Computed values

crystal; symmetry; functional; result
Cu3Ti4O12; Im-3, no. 204; r2SCAN; "ε_2^inter(3 eV) 3.8; ε_2^inter(5 eV) 3.8"
La2Au3ZnSn4; P-4m2, no. 115; r2SCAN; "ε_2^inter(3 eV) 15; ε_2^inter(5 eV) 6.3"
Zr3CuC; Cmcm, no. 63; r2SCAN; "ε_2^inter(3 eV) 11; ε_2^inter(5 eV) 9.4"
YNiZn4; P-6m2, no. 187; r2SCAN; "ε_2^inter(0.5 eV) 133; ε_2^inter(0.75 eV) 39; ε_2^inter(1 eV) 21; ε_2^inter(1.25 eV) 17; ε_2^inter(1.5 eV) 12; ε_2^inter(2 eV) 13"